Simulation summary

compound; symmetry; system; functional; remark; result
CHOH adsorbed on Al-terminated θ-CuAl2(001); -; -; RPBE//rev-vdW-DF2; the same calculation in rev-vdW-DF2 missed its lab check; formation energy taking CH4(g), H2O(g) and H2(g) as reference states 1.53 eV
W; Im-3m; W vacancy; RPBE; the same calculation in r2SCAN missed its lab check on diffusion in compounds, but not in pure metals; E_form 3.22 eV
CH3CH2CH2CH2/MoSi2(110) (tetragonal phase, Mo/Si-terminated); -; -; optB88-vdW//rev-vdW-DF2; the same calculation in rev-vdW-DF2 missed its lab check; ΔEf [CH4(g)/H2(g) reference] 1.82 eV
CH2C(N)CH2O adsorbed on Cu(111); -; -; r²SCAN+rVV10//rev-vdW-DF2; the same calculation in rev-vdW-DF2 missed its lab check; E_f (vs. CH4(g), NH3(g), H2O(g), H2(g)) 4.89 eV
adsorbed CH3CC on Al/Sc-terminated Al3Sc(111); -; -; rev-vdW-DF2; this method missed its lab check; ΔEf [CH4(g)/H2(g) reference] 3.38 eV
near-interface oxygen vacancy in a-ZrO2/a-Al2O3; -; 3.1 Å into the amorphous ZrO2 from interface 2, at a site bonded to 2 Zr, Fermi level at the VBM of amorphous ZrO2, against O2 molecules; r2SCAN meta-GGA; "one site in one model; not converged with the cell's size; not checked against measurements"; ΔHf (q = 0) 6.83 eV
interstitial fluorine in amorphous indium zinc oxide (In:Zn = 2:1); -; at a site where it rests at charge -1 as a fluoride ion, with F bonded to Zn at 2.04 Å, In at 2.25 Å, Zn at 2.26 Å, Fermi level at the conduction band minimum, against ½F2; r2SCAN meta-GGA; "a learned potential made the glass; not checked against measurements; one site in one model"; charged-state formation energy (q = -1) -2.88 eV
F on O's site in amorphous In-Ga-Zn oxide (In:Ga:Zn = 1:1:2); -; at an O site originally bonded to Ga at 1.82 Å, Zn at 1.96 Å, Zn at 1.97 Å, Fermi level at the conduction band minimum, against ½F2 and ½O2; r2SCAN meta-GGA; "a learned potential made the glass; not checked against measurements; one site in one model"; charged-state formation energy (q = +1) -0.87 eV
Mo(HI)N adsorbed on Mo/N-terminated β-Mo2N(001); -; -; r²SCAN+rVV10//rev-vdW-DF2; the same calculation in rev-vdW-DF2 missed its lab check; E_form using solid Mo and HI, NH3 and H2 gases as references 0.35 eV
interstitial fluorine in amorphous indium gallium oxide (In:Ga = 2:1); -; at a site where it rests at charge -1 as a fluoride ion, with F bonded to In at 2.12 Å, In at 2.29 Å, In at 2.38 Å, Fermi level at the conduction band minimum, against ½F2; HSE06 hybrid DFT; "a learned potential made the glass; not checked against measurements; one site in one model"; charged-state formation energy (q = -1) -2.77 eV
O-site F dopant in amorphous InGaZnO (In/Ga/Zn = 3/1/2); -; at an O site originally bonded to Ga at 1.95 Å, In at 2.08 Å, In at 2.19 Å, In at 2.27 Å, Fermi level at the conduction band minimum, against ½F2 and ½O2; r2SCAN meta-GGA; "a learned potential made the glass; not checked against measurements; one site in one model"; charged-state formation energy (q = +1) -0.81 eV
O-precovered Ru(0001) (5.9 O per nm²) with adsorbed SiH3SiH2; -; 1.02 nm² cell; RPBE//rev-vdW-DF2; "the same calculation in rev-vdW-DF2 missed its lab check on clean surfaces; an adsorbate has partly split"; ΔEf [SiH4(g)/H2(g) reference] -2.22 eV
a vacancy of Ta in amorphous TaN; -; mean over sites; RPBE on r²SCAN geometries; "not checked against measurements; a learned potential made the glass; sites were chosen for an easy hop of the host's atom"; Ta vacancy formation energy, bulk tantalum reference 1.53 eV
Rh(211) with adsorbed cyclo-CCH2CH2CHCHCHCH2CH; -; -; optB88-vdW//rev-vdW-DF2; the same calculation in rev-vdW-DF2 missed its lab check; ΔEf [CH4(g)/H2(g) reference] 6.13 eV
CH3NHCH2CH2_ads on nickel (111); -; -; optB88-vdW//rev-vdW-DF2; the same calculation in rev-vdW-DF2 missed its lab check; formation energy taking CH4(g), NH3(g) and H2(g) as reference states 1.76 eV
Al(CH3)2 adsorbed on an aluminum-terminated γ-TiAl(110) slab; -; -; optB88-vdW//rev-vdW-DF2; "the same calculation in rev-vdW-DF2 missed its lab check; some starts fell apart, so it may be short-lived"; formation energy (reference species: Al(s), CH4(g), H2(g)) 0.42 eV
F on O's site in amorphous In-Ga-Zn oxide (In:Ga:Zn = 2:3:1); -; at an O site originally bonded to Ga at 1.88 Å, Ga at 2.02 Å, Zn at 2.12 Å, In at 2.22 Å, Fermi level at the conduction band minimum, against ½F2 and ½O2; HSE06 (relaxed in HSE06); "a learned potential made the glass; not checked against measurements; one site in one model"; "charged-state formation energy (q = +1) -0.40 eV; charged-state formation energy (q = -1) 1.10 eV"
CH2C(CH)C(CH2)CH2 adsorbed on Ru/Si-terminated CsCl-type RuSi(110); -; -; r²SCAN+rVV10//rev-vdW-DF2; the same calculation in rev-vdW-DF2 missed its lab check; ΔEf [CH4(g)/H2(g) reference] 7.18 eV
vacant O site near the boundary between Al2O3 and GaN(0001); -; 4.7 Å into the amorphous Al2O3 from interface 2, the N face, (000-1), of GaN against Al2O3, at a site bonded to 3 Al, Fermi level at the VBM of GaN, against O2 molecules; HSE06 hybrid DFT; "one site in one model; includes a wider rearrangement of the stack; a lower structure may be missing; not checked against measurements"; ΔHf (q = +2) 0.49 eV
Ir(CH2CHCH2) adsorbed on Ir(111); -; -; RPBE//rev-vdW-DF2; the same calculation in rev-vdW-DF2 missed its lab check; formation energy (reference species: Ir(s), CH4(g), H2(g)) 3.53 eV
interstitial O in a non-crystalline In-Ga-Zn mixed oxide (In:Ga:Zn = 2:1:1 by moles of metal); -; at a site where it rests at charge 0 as a peroxide ion, with O bonded to In at 2.25 Å, In at 2.30 Å, In at 2.63 Å, and O bonded to In at 2.18 Å, In at 2.29 Å, In at 2.30 Å, Fermi level at the conduction band minimum, against ½O2; HSE06 hybrid DFT; "a learned potential made the glass; not checked against measurements, and a related check on crystals missed; one site in one model; includes a lasting rearrangement of the glass"; "charged-state formation energy (q = 0) 1.06 eV; charged-state formation energy (q = -2) -0.99 eV"
adsorbed Al(CH2CHCH2)(CH3) on Al/Rh-terminated RhAl(110); -; -; rev-vdW-DF2; this method missed its lab check; formation energy (reference species: Al(s), CH4(g), H2(g)) 1.71 eV
SiBrCH3 on Si-terminated TaSi2(10-12); -; -; RPBE//rev-vdW-DF2; the same calculation in rev-vdW-DF2 missed its lab check; E_f (vs. CH4(g), SiH4(g), HBr(g), H2(g)) -0.48 eV
adsorbed CH3CHCC on Co/Si-terminated CoSi2(110); -; -; r²SCAN+rVV10//rev-vdW-DF2; the same calculation in rev-vdW-DF2 missed its lab check; ΔEf [CH4(g)/H2(g) reference] 5.09 eV